{"compound": "Mn2FeGa", "space_group": "P4/mmm", "method": "GGA-PBEsol", "volume [A^3/atom]": 11.6}
{"compound": "CaPtSn", "space_group": "P4/nmm", "method": "HISS", "N(E) within ~0.2 eV of EF [states/eV per atom]": 0.443}
{"compound": "Sc2CoIn", "space_group": "P4/mmm", "system": "-1.5% biaxial strain in the (100) plane, other dimensions held", "method": "HISS", "remark": "without LO-TO splitting", "highest-frequency Γ mode without LO–TO splitting [1/cm]": 281}
{"compound": "Pt6AgSb", "space_group": "Fm-3m", "method": "PET-OMat-S (machine-learned potential)", "lowest zone-center optical phonon frequency (negative if imaginary) [1/cm]": 17.78}